DFT results

Formula	Case	Theory	Remark	Result
the reaction cyclo[CCCH2CH2CHCHCH2CH]* + O* → cyclo[CCCH2CH2CCHCH2CH]* + OH* on Ru(0001)	-	rev-vdW-DF2	not checked against measurements	reaction energy for separately adsorbed reactants and products 0.58 eV
HCl(a) → Cl(a) + H(a) dissociation step on the Mo(110) facet	-	RPBE//rev-vdW-DF2	not checked against measurements	reaction energy for separately adsorbed reactants and products -2.27 eV
amorphous SiO₂ film surface with an areal OH density of 4.1/nm²	reaction O-[C5H15N2Si]* + MoO2Cl2 → O-MoOCl2(O[C5H15N2Si])* at a full inhibitor layer of tris(dimethylamino)(methyl)silane (bound by SiMe(NMe2)3 + H* → SiC5H15N2* + C2H7N; 1.4 per nm²), surface cell area 1.45 nm²	HSE06-D3(BJ)//r2SCAN+rVV10	not checked against measurements; one patch of a glass that a learned potential made; other bonds change too; the slab has a lower form	ΔE_rxn (separated reactants → adsorbed products) -0.84 eV